Calculations on Li2RaGeTe4 (space group No. 121) with LAK (remark: doubtful: it includes the strain energy of another functional's geometry) yield a formation energy per atom of -0.93 eV atom⁻¹.
Calculations on a neutral Si interstitial in GeSi15 (space group Pmm2) (32-atom cell, Si-rich) with r2SCAN-L (remark: doubtful: it includes the strain energy of another functional's geometry) yield a ΔE_f of 4.42 eV.
Calculations on Rb2MgMnF6 (space group P4/mmm) with DD-r2SCANH (remark: not the ground state) yield a theoretical max. energy gap near E_F of 8.490 eV, a theoretical HOMO-LUMO energy gap ΔE_HL of 8.490 eV and a maximum local spin moment of 4.493 μ_B.
Calculations on P_N in Ba2NH (space group No. 160) (site fraction 1/7) with r2SCAN-L yield a theoretical max. energy gap near E_F of 1.529 eV and a theoretical HOMO-LUMO energy gap ΔE_HL of 1.529 eV.
With BEEF-vdW, we obtain for a (001) slab of NiSb2 (space group No. 205) (9.3 Å slab) an electronic density of states near the Fermi level (within about 0.2 eV) of 0.399 states/eV per atom.
Calculations on the (110) surface of Ta5W4Cu (space group P4/mmm) (9.1 Å film) with PET-OMAD-S (machine-learned potential) yield a surface formation energy of 2.92 J/m2.
With DFT-LDA, we obtain for Ca2Ag (space group No. 140) an electronic density of states near the Fermi level (within about 0.2 eV) of 0.765 states/eV per atom.
With vdW-DF-cx, we obtain for Fe2Co3PtNi2 (space group No. 65) a magnetic moment of 1.51 Bohr magnetons per atom.
With EAM (force field), we obtain for Co3Pt4Ni2 (space group No. 12) a V/N of 12.5 Å3/atom.
Calculations on Ru3Co5Si8 (space group No. 146) with r2SCAN meta-GGA yield a lattice constant a of 6.405 Å and a c of 15.70 Å.
With r2SCAN meta-GGA, we obtain for AsTe (space group Fm-3m) a V/N of 25.7 Å3/atom.
Calculations on a (100) slab of FrK2NbO4 (space group No. 121) (16.2 Å slab) with HISS yield a conduction band minimum below the vacuum level of 1.87 eV.
With SCAN+rVV10, we obtain for a (100) slab of YNbSi (space group No. 129) (13.9 Å slab) a workfunction of 3.83 eV.
Calculations on the (10-10) surface of Pd6Cu2Ge (space group P-62m) (6.3 Å film) with HSE03 yield a theoretical E_g of 0.00 eV.
With r2SCAN meta-GGA, we obtain for a (100) slab of LaCo2P2 (space group No. 129) (8.0 Å slab) (remark: doubtful) a magnetic moment of 0.00 Bohr magnetons per atom.
Calculations on Se_S (site 2 of 2) in ZrPt2S2Te4 (space group No. 156) (site fraction 1/8) with PET-OMat-S (machine-learned potential) (remark: doubtful: it includes the strain energy of another functional's geometry) yield a substitution energy E_sub of -0.23 eV.